Q: What does PBEsol on r2SCAN+rVV10 geometries give for a zero-bias junction of FE Hf₀.₅Zr₀.₅O₂(001) (Pca2_1) with O-terminated RuO₂(100) on both sides (8 cation planes thick, ordered alloy, rutile RuO2 strained to fit the film, abrupt single-domain model, polarization counted from cubic fluorite, with 1/2 O added and 1/2 H added for each outermost cation at its top interface, polarized toward the top interface) (remark: not checked against measurements; an energy is sensitive to spin; the reference film became distorted at an interface; includes any change in the interface's reconstruction)?
A: The interfacial OH formation energy relative to the stoichiometric interface, with O₂ and H₂ at 0 K and no corrections is -2.18 eV per OH added.

Task: estimate the RPBE on r2SCAN+rVV10 geometries result for ferroelectric orthorhombic (Pca2_1) Hf₀.₅Zr₀.₅O₂(111) sandwiched between short-circuited Pt(111) electrodes (6 cation planes thick, ordered alloy, fcc Pt strained to fit the film, abrupt single-domain model, polarization counted from cubic fluorite, with 1/2 O added and 1/2 H added for each outermost cation at its top interface, polarized toward the top interface) (remark: not checked against measurements; an electrode reconstructed; an electrode reconstructed in the reference capacitor; includes any change in the interface's reconstruction).
Answer: interfacial OH formation energy relative to the stoichiometric interface, with O₂ and H₂ at 0 K and no corrections -1.65 eV per OH added

Task: estimate the LDA on r2SCAN+rVV10 geometries result for ferroelectric orthorhombic (Pca2_1) Hf₀.₅Zr₀.₅O₂(111) sandwiched between short-circuited Ir(111) electrodes (6 cation planes thick, ordered alloy, fcc Ir strained to fit the film, abrupt single-domain model, polarization counted from cubic fluorite, with 1/2 O added and 1/2 H added for each outermost cation at its top interface, polarized toward the top interface) (remark: not checked against measurements; includes any change in the interface's reconstruction).
Answer: interfacial OH formation energy relative to the stoichiometric interface, with O₂ and H₂ at 0 K and no corrections -3.20 eV per OH added